DFT results

| crystal | symmetry | case | theory | remark | result |
|---|---|---|---|---|---|
| bare Co(0001) | - | ordered monolayer of the phosphonic acid C4H11O3P (R-PO(OH)2 → RPO3H* + ½ H2, R = butyl), 3.17 molecules per nm², 1 per cell | rev-vdW-DF2 | not checked against measurements | ΔE$_{rxn}$ per molecule (vs uncoated surface + gas, negative if favourable) -1.92 eV; area-normalised energy of reaction between the uncoated substrate and the vapour (negative when exothermic) -6.1 eV/nm²; surface work function prior to functionalisation 5.23 eV |
| amorphous Si$_{40}$O$_{70}$ cell representing SiOₓ at x = 1.75 | - | reaction Si-Si + HF → Si-F + H-Si of one molecule with one Si-Si bond, at one 2.32 Å bond picked as typical, with the attacked Si bonded to 3 O and 1 Si, and the leaving Si to 3 O and 1 Si at angles of 104°, 114° and 115° to the bond, with the molecule beside it, before it reacts | r²SCAN+rVV10 | the glass is a bond-switching model | Bader charge on Si at the site of attack 2.54 e; QTAIM charge of the leaving Si atom 2.52 e; q$_{Bader}$(F of the molecule) -0.80 e; transferred-H Bader charge 0.76 e |
| CH$_3$CHCH adsorbate on the Al/Ir-terminated IrAl(110) facet | - | - | RPBE//rev-vdW-DF2 | the same calculation in rev-vdW-DF2 missed its lab check | E$_f$ (vs. CH$_4$(g), H$_2$(g)) 3.11 eV |
| SiH$_3$N(C(CH$_3$)(NCH(CH$_3$)$_2$))(CH(CH$_3$)$_2$) surface species on (111)-oriented, Ni/Si-terminated NiSi | - | - | r²SCAN+rVV10//rev-vdW-DF2 | the same calculation in rev-vdW-DF2 missed its lab check | energy of adsorption (negative = exothermic) -1.55 eV; formation energy with CH$_4$(g), NH$_3$(g), SiH$_4$(g) and H$_2$(g) as reference species 5.84 eV |
| baddeleyite-type HfO$_2$ | - | B in an interstitial position, net spin 1 μB at charge 0 and 0 μB at charge -1 | hybrid DFT (HSE06) | one charge is never the lowest (negative U); such values missed their lab check | reorganisation energy λ for q = 0, starting at the q = -1 equilibrium geometry 1.55 eV; reorganisation energy λ for q = -1, starting at the q = 0 equilibrium geometry 1.18 eV |
| amorphous Al2O3 on amorphous InGaZnO4 | - | O vacancy with added N (charge +1; 0.1 Å into the amorphous InGaZnO4 from the interface; nearest its centre are N at 0.0 Å, O at 1.5 Å and Al at 1.9 Å) in a stack | PBEsol on HSE06 geometries | atoms' shifts narrowly missed their lab check; one small model of the interface; includes a wider rearrangement of the stack | initial-state O 1s core-electron binding energy shift (ΔCEBE) induced by the defect on one atom lying 3.8 Å from its centre, the lower in value of 2 classes at that radius -0.06 eV; initial-state O 1s BE shift due to the defect for the atom with the higher of 2 distinct values 3.8 Å from its center 0.15 eV |
| reaction CCCC* → 2 C2* on Si-terminated MnP-type RhSi(011) (axes b < a < c) | - | - | rev-vdW-DF2 | not checked against measurements | ΔE$_r$ (each adsorbed species calculated separately) 0.84 eV |
| Ru adatom on pseudomorphic 2 ML W/Ta(110) | - | - | transition-state theory on PBEsol with r²SCAN+rVV10's prefactor | not checked against measurements; the added element's arrangement is assumed | jump rate per path along the easiest diffusion direction at 25 °C 0.010 s⁻¹; jump rate per path along the easiest diffusion direction at 100 °C 7.1 s⁻¹; jump rate per path along the easiest diffusion direction at 250 °C 13000 s⁻¹; jump rate per path along the easiest diffusion direction at 400 °C 790000 s⁻¹ |
| CSi | P6$_3$mc, no. 186 | Zr on Si's site at the single Shockley stacking fault (3,1) on (0001), 4H polytype, Zhdanov numbers counted towards the Si face, charge 0 | PBEsol on rescaled r²SCAN geometries (VASP) | not checked against measurements | ΔE$_{seg}$ = E(site nearest fault plane) − E(bulk cubic site) 0.190 eV; E$_{seg}$ at the lowest-energy site near the fault (referenced to the cubic site in the bulk, negative means bound) 0.001 eV |
| H$_2$O* + Cl* -> HCl* + OH* step on the Si-terminated tetragonal WSi$_2$(112) slab | - | - | harmonic transition-state theory on RPBE//rev-vdW-DF2 | a lower minimum lies just before the saddle | log10(k$_f$/s⁻¹) at 200 °C, per site at unit coverages 8.9; log10(k$_f$/s⁻¹) at 300 °C, per site at unit coverages 9.4; log10(k$_f$/s⁻¹) at 400 °C, per site at unit coverages 9.8 |
| adatom of niobium on the D022-ordered Al$_3$Nb(101) surface terminated by aluminum | - | ideal cut, lowest-energy termination | DFT (PBEsol) | the same calculation in r2SCAN missed its lab check on pure metals' adatoms; its lowest form is Nb on Al's site plus Al adatom; this ideal face wouldn't be stable in equilibrium | diffusion barrier E$_m$ along [010] 1.68 eV; Arrhenius activation energy for diffusion (formation + migration) in direction [010], stoichiometric material at 300 °C 2.58 eV; barrier height for diffusion in the [010] direction (lowest metastable state on the path taken as zero) 0.87 eV; saddle-point energy for hopping along [010], referenced to the unreconstructed defect 0.72 eV |
| Si (Fd-3m) with Bi on 0.463% of the Si sites (2.3×10²⁰ cm⁻³) | - | periodic array of neutral dopants, at the undoped r2SCAN lattice, no spin-orbit coupling | DFT (r2SCAN) | not checked against measurements | Fermi level position above the CBM (pristine host, same electron density, compensating jellium) 0.120 eV |